Crystal  Space group  Theory  Remark  Estimated Ce³⁺ Stokes shift [eV]  Estimated bandwidth of each component of the Ce³⁺ emission doublet at 300 K [meV]
ZnCaSrLiPN4  P21, #4  an estimate of Ce³⁺'s light (r2SCAN+U ΔSCF and a learned potential's force constants)  in a strongly distorted host  0.51  296
BaLuGaO2S2  Pnma  an estimate of Ce³⁺'s light (r2SCAN+U ΔSCF and a learned potential's force constants)  -  0.37  260